First-principles data

1. ordered ZnGe$_{0.5}$Si$_{0.5}$P$_{2}$ (I$\bar{4}$, tetragonal), germanium-site vacancy (V$_{\mathrm{Ge}}$): r2SCAN with HSE06 band edges (remark: further charges may be stable) emission width at 300 K (electron capture at charge +1) 0.37 eV
2. B$_{2}$C$_{2}$Mg (Cmce, orthorhombic), carbon self-interstitial (C$_{\mathrm{i}}$): r2SCAN with HSE06 band edges (remark: further charges may be stable) emission width at 300 K (electron capture at charge 0) 0.35 eV